Computed values

crystal & functional & remark & relative energy of the surface-bond-cleaving geometry versus the lowest-lying intact geometry [eV] \\
\hline
Nb2 cluster adsorbed on the bare (100) surface of distorted cubic TaN & PBEsol & a soft, vacancy-free slab, unlike the real crystal; the same calculation in r2SCAN+rVV10 missed its lab check; reactions weren't searched for, so a lower one may exist & -0.05 \\
Nb6 adsorbed on clean wurtzite ZnO(101̄0) & r2SCAN+rVV10 & this method missed its lab check; reactions weren't searched for, so a lower one may exist & -2.79 \\
4-atom gold nucleus on the clean InP(110) surface & r2SCAN+rVV10 & this method missed its lab check; reactions weren't searched for, so a lower one may exist & -0.50 \\
a 3-atom Nb cluster on bare TiC(100) & r2SCAN+rVV10 & this method missed its lab check; reactions weren't searched for, so a lower one may exist & -0.17 \\
a 6-atom Mn cluster on Ru(0001), with a quarter layer of O in hcp hollows (2×2) & r2SCAN+rVV10 & the slab's magnetism may be an artefact; this method missed its lab check; reactions weren't searched for, so a lower one may exist & -5.49 \\
Pd_5 on ML 1T-SnS₂ & r2SCAN+rVV10 & this method missed its lab check; reactions weren't searched for, so a lower one may exist & -1.72 \\